Computed values

Formula & Space group & observed & Method & Result \\
\hline
chromium platinum germanide CrPt$_{5}$Ge$_{6}$ & P2$_{1}$/m & - & r²SCAN & heat of formation -0.4 eV atom⁻¹ \\
Ta$_{3}$BC$_{2}$ & Cmcm & - & r²SCAN & G 205.6 GPa; Young's modulus (Y) 507 GPa \\
BN & Pmc2$_{1}$ & BN (hexagonal, P63/mmc): band gap 6.4 eV (approximate) & HSE06 & computed band-gap energy 3.7 eV \\
MnFe2O4 & Cmcm & - & r2SCAN+U & G 75 GPa; Young's modulus (Y) 198 GPa \\
Pd$_{2}$Au$_{3}$ intermetallic & P4/mmm & - & r²SCAN & density ρ 16.12 g/cm³; formation energy with respect to competing phases 31 meV atom⁻¹; cohesive energy (E$_{coh}$) 3.77 eV atom⁻¹; electronic density of states at the Fermi level N(E$_{F}$) 0.38 per eV per atom \\
nickel tin oxide Ni$_{2}$SnO$_{5}$ & P2/c & - & r2SCAN+U+rVV10 & heat of formation -1.2 eV atom⁻¹ \\
AuGaTiS4 & C2/m & - & r2SCAN+rVV10 & computed band-gap energy 0.5 eV \\
calcium telluride CaTe & P6$_{3}$/mmc & CaTe (Fm-3m): formation enthalpy -272.1 kJ/mol & r²SCAN & heat of formation -1.9 eV atom⁻¹ \\